Computed values

1. Pd2TlS3 (R-3m): HSE06 calculated band gap 1.22 eV